Ir₃Ba₂O₉(111) slab (space group I23), top layer Ba (out of BaO₃), then 3 O / r²SCAN / work function Φ: 3.4 eV
YGe₂(110) slab (space group Cmmm), top layer Ge, then Ge and Ge / r²SCAN / work function Φ: 4.2 eV
B2 PtSc(111) slab, top layer Sc, then Pt / r²SCAN / work function Φ: 2.7 eV
Mn5Ga2B2 (space group Cmce), (110) surface, ending in Mn over B / r²SCAN / work function Φ: 4.4 eV